Calculated properties

Crystal; Symmetry; Case; Functional; Remark; Result
monoclinic hafnium(IV) oxide; P21/c; titanium interstitial (Ti_i), charge +3, spin 1/2, about C1 symmetry, nucleus: O with 1 Ti at 1.95 Å and 3 Hf at 2.13 to 2.23 Å, 1.95 Å from the atom with the most spin; r²SCAN on HSE06 geometries; -; "¹⁷O quadrupolar coupling constant CQ -0.69 MHz; Voronoi spin population of the atom 0.046 electrons"
α-cristobalite SiO2(101) with 4.9 single silanols per nm²; -; band of the antisymmetric N-H stretch of NH2 bonded to Mo (one mode per cell) at the reacting site after the step O-MoCl4* + NH3 → O-MoCl3(NH2)* + HCl (earlier: MoCl5 binds at O-H and loses Cl as HCl), 1.6 nm² cell; rev-vdW-DF2; the product may have lower forms; average length of the stretching bonds 1.027 Å
an O vacancy holding one H in amorphous InGaZnO4; -; mean over sites; HSE06 (relaxed in HSE06) + transition-state theory with r²SCAN prefactors; "a learned potential made the glass; not checked against measurements; in r2SCAN it would probably ionise first at some sites"; "log10 of the rate in Hz at 100 °C for the lowest-barrier hop that takes H off a metal and into a hydroxyl, charge +1 -3.5; log10 of the rate in Hz at 250 °C for the lowest-barrier hop that takes H off a metal and into a hydroxyl, charge +1 1.2; log10 of the rate in Hz at 400 °C for the lowest-barrier hop that takes H off a metal and into a hydroxyl, charge +1 3.9"
dissociative electron capture by gaseous RuO2H to give Ru(O)H + O⁻; -; -; ωB97M-V//ωB97X-D3(BJ); "not checked against measurements; unsure, as CCSD(T) disagrees"; thermochemical threshold at 0 K 3.40 eV
loss of F⁻ from gaseous SF4Br⁻ to give SF3Br; -; -; ωB97M-V//ωB97X-D3(BJ); not checked against measurements; dissociation energy (T = 0 K) 3.01 eV
single Cu adatom on Ru(0001) with In in a quarter of its top layer; -; -; transition-state theory on RPBE with PBEsol's prefactor; "not checked against measurements; the added element's arrangement is assumed"; "hop frequency per pathway in the easiest direction at 25 °C 2000 s⁻¹; hop frequency per pathway in the easiest direction at 100 °C 130000 s⁻¹; hop frequency per pathway in the easiest direction at 250 °C 1.6e+07 s⁻¹; hop frequency per pathway in the easiest direction at 400 °C 2.2e+08 s⁻¹"
nitrogen at the (110) twist boundary (Σ3) of bcc molybdenum; -; interstitial, 4.75 solute atoms per nm²; r²SCAN + Landauer transport; "this method missed its lab check on pure metals' clean boundaries; may not be converged"; "ΔRA relative to the clean boundary 0.18 fΩ m²; resistance-area product 0.940 fΩ m²; average reflection probability R 52.1 %; Landauer conductance per unit area 0.5544 ×10¹⁵ S/m²"
reaction step from IrF6* and AlH3* to IrF5* and AlH3F* on the Ir(111) facet; -; -; rev-vdW-DF2; the barrier may be far too high, as the path may not begin at the reactant's lowest pose; "dTS(Ir-F), breaking bond 2.56 Å; TS F···Al distance (bond formation) 3.44 Å; imaginary frequency of the transition state (magnitude, rigid slab) 115 cm^-1; net QTAIM charge on the adsorbate in the transition state -0.43 e; E_ZPE(TS) − E_ZPE(IS) -0.05 eV"